First-principles data

GGA-PBE run on WMo₅N₆ (tungsten molybdenum nitride) (space group C2/m), +4.5% shear deformation between [100] and [010] finished: mean distance to the nearest neighbour = 2.139 Å, shortest distance from W to its first shell of neighbours = 2.132 Å, longest distance from W to its first shell of neighbours = 2.211 Å
MACE-MPA-0 (machine-learned potential) run on Sc2BiO4Cl (space group P4/mmm) finished: formation energy = -2.63 eV per atom